DFT results

IrNb2Rh [P4/mmm], neutral Rh antisite on the Ir site (RhIr), 32-atom host supercell | HSE06 | density of states within about 0.4 eV of the Fermi energy 0.671 states/eV per atom